Calculated properties

## rock-salt PbSe [Fm-3m], In on Pb's site
HSE06 results
distance between In and its nearest neighbor Se in the +1 charge state: 2.76 Å
off-center displacement of In (charge state +1): 0.02 Å